Computed values

When the (Mg_C + Mg_C) complex in diamond (C) (lowest-energy structure taken separately for each charge) is calculated with DD-r2SCAN, the lowest principal value of the elastic dipole tensor for q = -2, E_F = E_VBM (positive = expansive) is 23.6 eV, the P_2 (principal elastic dipole components ordered P_1 ≤ P_2 ≤ P_3, positive = expansive), q = -2, E_F = E_VBM is 66.5 eV and the highest elastic dipole principal value for the defect with charge -2, Fermi level at the top of the valence band (expansion positive) is 66.5 eV. We ran DFT (r2SCAN) on an O atom (bonded to 3 In at 2.07 to 2.12 Å) (the higher in coupling of 2 such) in amorphous 10:1:1 indium-gallium-zinc oxide (quenched, defect-free, sample ID 6) (remark: such values missed their lab check; a learned potential made the glass) and found that its C_Q(¹⁷O) is 2.45 MHz and its quadrupolar asymmetry is 0.41. When the reaction SiH4(g) → SiH3* + H* (dissociative adsorption; SiH3 goes to the Sb atom and H to the Al atom) at two bonded surface atoms (bare Al and bare Sb) on unpassivated clean AlSb(110) surface (lateral cell area of 1.61 nm²) is calculated with RPBE//r2SCAN+rVV10 (remark: r2SCAN+rVV10 missed its lab check on barriers), the energy barrier measured from the adsorbed state is 1.03 eV, the E_TS − E(separated reactants) is 1.07 eV, the reverse reaction barrier is 1.13 eV and the ΔE‡_overall, largest rise from any state to a subsequent one is 1.07 eV. We ran r2SCAN+rVV10 on a supported Ag_6 cluster on bare RuAl(110) (adsorbed without reacting with the surface) (remark: this method missed its lab check; a larger cell may hold a lower, longer shape; the slab's magnetism may be an artefact) and found that its total energy difference, heaped or upright configuration minus flat-lying configuration is 0.55 eV. We ran r2SCAN+rVV10 on a surface O atom (bonded to 2 Ta, and to Ta of the adsorbate; 1.9 Å below the adsorbate-free surface's top heavy atom) beside the adsorbed product of the step O-H* + O-Ta(NMe2)4* → (O)2Ta(NMe2)3* + HNMe2 (earlier: Ta(NMe2)5 binds at O-H and loses NMe2 as HNMe2) on Ta2O5 (amorphous, 4.7 surface OH per nm²) (at a coverage of 0.79/nm²) (remark: one small patch, and a learned potential made the glass; the surface is metastable, as it has a lower form; the product may have lower forms) and found that its length of the shortest oxygen–tantalum bond is 2.06 Å, its longest O–Ta bond length is 2.22 Å and its surface–adsorbate O–Ta bond length is 1.94 Å. We ran rev-vdW-DF2 on the band of the antisymmetric deformation of CH3 bonded to Si (6 modes per cell) at the reacting site after the step O-H* + HfCl4 → O-HfCl3* + HCl on α-cristobalite SiO2(101) with OSi(CH3)3 and OH surface densities of 2.4 and 2.4 nm⁻², respectively (A_cell = 1.6 nm²) (remark: not checked against measurements; one of several forms of this termination; the product may have lower forms) and found that its infrared band strength per cell for out-of-plane polarisation is 4.4 km/mol. When charge-compensated Be-doped HfO2, space group Pbcn (No. 60), 3.12% cation-site doping, 1.56% of O sites vacant (epitaxially strained to the (001) plane of the polar phase at 0% biaxial strain, in its own lowest-energy orientation, single Hf31BeO63 SQS) is calculated with r2SCAN+rVV10 (remark: not checked against measurements), the shortest edge length of the pseudo-cubic unit cell is 5.032 Å, the pseudocubic lattice parameter b_pc, with a_pc ≤ b_pc ≤ c_pc is 5.232 Å and the longest pseudocubic lattice constant is 5.577 Å. We ran RPBE//rev-vdW-DF2 on the reaction Al(dmap)Cl* → AlCl* + dmap* on Al/Cu-terminated θ-CuAl2(101) (dmap: 1-dimethylamino-2-propoxide) and found that its E_TS − E_IS, with the adsorbed reactant as initial state is 1.08 eV.